Computed values

amorphous Ge-S-Sb (38 at.% S and 23 at.% Sb, balance Ge)
functional: r2SCAN+rVV10
remark: a learned potential made the glass; this method failed its lab check; its conductivities tend to be low
thermal conductivity (Allen-Feldman, 100 K): 0.174 W m-1 K-1
thermal conductivity (Allen-Feldman, 150 K): 0.188 W m-1 K-1
thermal conductivity (Allen-Feldman, 200 K): 0.195 W m-1 K-1
thermal conductivity (Allen-Feldman, 250 K): 0.198 W m-1 K-1
thermal conductivity (Allen-Feldman, 400 K): 0.202 W m-1 K-1
thermal conductivity (Allen-Feldman, 500 K): 0.203 W m-1 K-1

amorphous IZO (In:Zn = 91:9)
functional: r2SCAN+rVV10
remark: a learned potential made the glass; this method failed its lab check; its conductivities tend to be low
thermal conductivity (Allen-Feldman, 600 K): 0.937 W m-1 K-1